DFT results

Q: What does DFT-PBEsol give for the (11-20) surface of CuAg<sub>2</sub>Co (No. 160) (8.1 Å film)?
A: The theoretical energy band gap is 0.00 eV.

Q: What does PET-OMat-S (machine-learned potential) give for the (10-10) surface of Ir<sub>3</sub>RuLa<sub>2</sub> (No. 194) (14.1 Å film)?
A: The surface energy σ is 1.29 J/m².

Task: estimate the DFT-PBEsol result for Ge incorporated on the As sublattice (site 2 of 2) in Be<sub>2</sub>Si<sub>2</sub>PAs<sub>3</sub> (No. 5) (1 in 24).
Answer: theoretical largest spacing between adjacent energy levels near the Fermi level 0.671 eV and theoretical gap between the highest occupied and lowest unoccupied levels 0.000 eV

Task: estimate the SevenNet-0 (machine-learned potential) result for a neutral vacancy on the W sublattice in Mn<sub>2</sub>W (No. 227) (24-atom cell, W-rich).
Answer: formation enthalpy 3.16 eV

Q: What does DFT-PBEsol give for the (100) surface of BaAg2BSe4 (I-42m) (6.8 Å film)?
A: The WF is 5.10 eV.

Q: What does N12-SX give for the (11-20) surface of ZnCd<sub>3</sub>S<sub>2</sub>Te<sub>2</sub> (No. 156) (4.3 Å film)?
A: The E<sub>vac</sub> − E<sub>CBM</sub> is 2.89 eV.

Task: estimate the DFT-r2SCAN result for Cu<sub>4</sub>PtNb (No. 216).
Answer: volume 12.9 Å3/atom

Q: What does r2SCAN+SOC give for Sc3HfTiN4 (C2/m) (remark: doubtful: it includes the strain energy of another functional's geometry)?
A: The formation enthalpy is -1.86 eV atom⁻¹.

Q: What does DFT (LDA) give for a neutral Ba antisite on the Ga site in Al<sub>4</sub>GaBa<sub>2</sub>Si<sub>3</sub> (No. 115) (40-atom cell, from the pure elements) (remark: doubtful: it includes the strain energy of another functional's geometry)?
A: The formation enthalpy is 2.57 eV.

Task: estimate the MS-B86bl result for AlIn8As9 (R3m) (far pair).
Answer: theoretical gap between the highest occupied and lowest unoccupied levels 0.143 eV

Task: estimate the rVV10 result for As substituting for S (site 8 of 8) in Hf2ZrTiS8 (P1) (1 in 16) (remark: doubtful: it relaxed to a cell whose proportions differ from the given one's by over 8%).
Answer: energy of substitution 2.70 eV

Task: estimate the optPBE-vdW result for a neutral Te vacancy (site 2 of 3) in Hf2TiTe6 (P-3m1) (36-atom cell).
Answer: DOS within ~0.4 eV of E<sub>F</sub> 0.450 states/eV per atom

Task: estimate the AM05 result for Ru substituting for Cu in delafossite CuInO2 (R-3m) (1 in 7) (remark: doubtful: it includes the strain energy of another functional's geometry).
Answer: energy of substitution 2.80 eV

Q: What does r2SCAN+rVV10 give for Al<sub>2</sub>Pt<sub>4</sub>ScY (No. 187)?
A: The DOS within ~0.4 eV of E<sub>F</sub> is 0.473 states/eV per atom.

Q: What does PET-OMat-S (machine-learned potential) give for Cu incorporated on the Pt sublattice in Ga<sub>2</sub>PtIrLa (No. 67) (1 in 6)?
A: The energy of substitution is 1.49 eV.

Q: What does DFT (LDA) give for the (110) surface of CrMo<sub>2</sub>W (No. 99) (8.7 Å film) (remark: doubtful: it includes the strain energy of another functional's geometry)?
A: The surface energy σ is 3.30 J/m².